Crystal, Theory, Remark, Result
SiGe(100)/Re2P interface, r²SCAN with HSE06 band edges, this method failed its lab check, electron barrier 0.83 eV; hole barrier 0.20 eV
YAg on β-Ga2O3(001), r²SCAN with HSE06 band edges, this method failed its lab check, electron barrier -0.14 eV; hole barrier 4.32 eV
monolayer phosphorene on Cu3Au(111), r²SCAN+rVV10 with HSE06 band edges, "this method failed a lab check: a barrier's change between two contacts, against spectra", electron barrier 0.435 eV; hole barrier 1.082 eV
Ca5Ge3 on Ge(111), r²SCAN with HSE06 band edges, -, electron barrier 0.63 eV; hole barrier 0.03 eV
BaAg5(10-10) (P6/mmm)/CuAlO2(01-12) (R-3m) stack, r²SCAN+rVV10 with HSE06 band edges, this method failed a lab check: a barrier's change between two metals on one substrate, electron barrier 0.98 eV; hole barrier 2.52 eV
RuGa on Si(111), r²SCAN with HSE06 band edges, this method failed its lab check, electron barrier 0.62 eV; hole barrier 0.50 eV
AlBO3–4H-SiC interface, r²SCAN with hybrid band edges, a learned potential made the glass; this method failed a lab check: barrier for electrons, electron barrier 1.786 eV
TaO2(100) (P4_2/mnm)/SiO2(101) (P4_12_12) stack, r²SCAN+rVV10 with HSE06 band edges, this method failed a lab check: a barrier's change between two metals on one substrate, electron barrier 2.30 eV; hole barrier 5.25 eV